HSE06 run on Sn4SiSe10 (P-3m1) finished: computed band gap = 0.87 eV
PBE run on SiGe (P63/mmc) finished: density = 4.542 g/cm³, mean distance to the nearest neighbour = 2.643 Å, lattice constant a = 3.817 Å, lattice constant c = 5.835 Å, shortest distance from Si to another atom = 2.643 Å
PBE run on Lu2RhCoC2 (Pmmm) finished: density of states within about 0.2 eV of the Fermi level = 0.569 states/eV per atom
PBE run on trigonal Te (P3_121), (0001)-plane biaxial strain: +1% finished: lowest optical phonon at the zone centre (negative if imaginary) = 82.09 cm⁻¹
PBE+D3(BJ) run on ZrS2 (I4_1/amd) finished: formation energy = -1.55 eV/atom [lab value: ZrS2 (P-3m1): formation enthalpy = -135.3 kcal/mol (298 K)]
HSEsol run on V2O5, 2D sheet finished: computed band gap = 2.91 eV
vdW-DF-C09 run on TiWO5 (Amm2), (001)-plane biaxial strain: +2.4% finished: energy relative to the unstrained cell = 24.59 meV/atom, mean in-plane stress, positive in tension = 12.14 GPa
PET-OMat-S (machine-learned potential) run on Pd5AuSn2 (Amm2) (remark: without LO-TO splitting) finished: highest zone-center phonon = 182 cm-1
PBE run on Li2Co3NbO8 (R-3m), uniaxial [1-100] strain of -3% finished: electron effective mass = 1.25 m_e
PBEsol run on Al3PAs2 (I-4m2) finished: formation energy = -0.48 eV/atom
PBE run on MgZnO2 (Pmn2_1) finished: computed band gap = 1.66 eV [lab value: Mg0.5Zn0.5O (alloy): band gap = 4.5 eV (film, metastable solid solution)]
rev-vdW-DF2 run on InCrBr3 (P2_1/c), (001)-plane biaxial strain: -1% (remark: doubtful: the gap is so narrow that the bands may be inverted) finished: electron effective mass = 1.12 m_e
rVV10 run on SnSi2C3 (P3m1) finished: formation energy = 0.56 eV/atom
LDA run on Ag3In3SnSb (Pm) finished: density of states within about 0.2 eV of the Fermi level = 0.349 states/eV per atom
PBEsol run on SnWO5 (Pm) finished: shortest distance from O to its first shell of neighbours = 1.799 Å, longest distance from O to its first shell of neighbours = 2.168 Å
HSE06@PBE run on Li3N (P6/mmm), +1% biaxial strain in the (0001) plane finished: computed smallest direct gap = 2.284 eV